{"compound": "LaIr", "space_group": "R3̄m", "method": "HSE06", "DOS within ~0.2 eV of EF [states/eV per atom]": 0.517}
{"compound": "Cd₂GeSe₄", "space_group": "I4̄", "method": "PBEsol", "electron effective mass [m_0]": 0.10}
{"compound": "Mn₂STe", "space_group": "Pmn2₁", "system": "under 1.5 GPa", "method": "PBEsol+SOC", "largest local magnetic moment (spin contribution) [μB]": 4.312, "largest magnitude of the atomic orbital moment μL [μB]": 0.025}
{"compound": "Cs2Li2Cd2TeSe3", "space_group": "C2", "method": "r2SCAN", "electron effective mass [m_0]": 0.22}
{"compound": "ZnAl2GeN4", "space_group": "Pm", "system": "on the lattice of ZnAl2SnN4", "method": "QSGW", "theoretical band-gap energy [eV]": 3.6}
{"compound": "BaSr₃Ni₄Si₄", "space_group": "I4mm", "method": "HSE06", "atomic volume [Å³ per atom]": 24}
{"compound": "HfTi2N", "space_group": "Cmmm", "method": "HSE03", "atomic volume [Å³ per atom]": 15}
{"compound": "Ag₂YBiTe₄", "space_group": "P2/m", "method": "PBEsol", "K0 [GPa]": 58}
{"compound": "Rb₂TlKH₄", "space_group": "Cmmm", "method": "revPBE0", "min. optical phonon freq. at Γ (imag. as negative) [cm⁻¹]": -220.5}
{"compound": "CoNi₅", "space_group": "Cmmm", "method": "PBEsol+DMFT", "long-time d-shell moment in the paramagnet (maximum over sites) [μB]": 1.369, "largest instantaneous d-shell magnetic moment [μB]": 1.782, "effective mass enhancement": 2.675}
{"compound": "Ti3N4", "space_group": "R-3m", "method": "LDA", "formation energy [eV atom⁻¹]": -1.9}
{"compound": "Y₂ScInN₄", "space_group": "Pmm2", "system": "uniaxial [001] strain of -1.2%", "method": "r2SCAN", "lattice parameter a [Å]": 3.362, "cell parameter along the b axis [Å]": 4.814, "c-axis length [Å]": 6.574, "ρ_calc [g/cm³]": 6.144, "average nearest-neighbor distance [Å]": 2.322, "shortest Y nearest-neighbour distance [Å]": 2.340}